Compound  System  Functional  Shortest Al–Se bond length, q = 0 [Å]  off-centre displacement of the Al atom at charge 0 [Å]  Shortest Al–Se bond length, q = -2 [Å]  off-centre displacement of the Al atom at charge -2 [Å]
monoclinic arsenic triselenide  Al-on-As substitution (Al_As), 4e site, 3-fold Se coordination, ⟨d⟩ = 2.42 Å  DFT-HSE06  2.36  0.53  2.37  0.25